Computed values

DFT (r2SCAN) run on Si (space group Fd-3m), ordered alloy with C on 1 of 32 Si sites, neutral Si31C cell of symmetry I-43m, in tension along [111], other stresses relaxed (remark: not checked against measurements; earlier instabilities weren't tested) finished: relative change in theoretical tensile strength σ_th vs. the pure host = -9.7 %